DFT results

formula	system	theory	remark	log10 of the forward rate constant in s⁻¹ (200 °C, per site at unit coverages)	log10 of the forward rate constant in s⁻¹ (300 °C, per site at unit coverages)	log10 of the forward rate constant in s⁻¹ (400 °C, per site at unit coverages)
surface step Si₂H₆* + F* → SiH₃SiH₂* + HF* on the Si-terminated TaSi₂(101̄2) surface carrying 15.7 preadsorbed F per nm²	simulation cell of 1.53 nm² in the surface plane	harmonic transition-state theory on r²SCAN+rVV10//rev-vdW-DF2	the same calculation in rev-vdW-DF2 missed its lab check on clean surfaces' barriers; the surface itself rearranges; the layer rearranges into a lower form than its reference; it may split as it lands; the layer rearranges into a higher form than its reference, and a lower one may exist; the layer has a lower arrangement that the search missed; the search may have missed a lower arrangement of the layer; may include a further rebuilding of the surface	-18.8	-13.2	-9.3